Calculated properties

- Fe3Co4B3 [P63mc]: DFT (r2SCAN) volume 9.3 Å³ per atom
- monoclinic Al₂BN₃ [P2₁], non-spin-polarized: DFT (r2SCAN) volume 9.6 Å³ per atom
- PdRuMoO6 [Pc]: DFT (r2SCAN) volume 11.4 Å³ per atom
- rhombohedral CrCu₄Se₅ [R3̄m]: r2SCAN+rVV10 volume 19.3 Å³ per atom
- trigonal Hf₂Te₅ [P3̄m1]: r2SCAN+rVV10 volume 31.3 Å³ per atom
- Mn2Ni3Ga [P63/mmc]: DFT (r2SCAN) volume 12.5 Å³ per atom
- orthorhombic HgAuSr₂GeAs [Pmma]: r2SCAN+rVV10 volume 25.5 Å³ per atom
- tetragonal PdNiF₄ [P4̄2₁m]: r2SCAN+U volume 12.6 Å³ per atom
- cubic MnHf [Pm3̄m]: DFT (r2SCAN) volume 17.8 Å³ per atom
- orthorhombic Au₄TiLa₂O₂ [Pnma]: r2SCAN+rVV10 volume 19.4 Å³ per atom
- orthorhombic Zn₃Fe₃As₄ [Pmmn]: r2SCAN+rVV10 volume 18.5 Å³ per atom
- MgZn3Al4O10 [Pmc21], no spin: DFT (r2SCAN) volume 9.8 Å³ per atom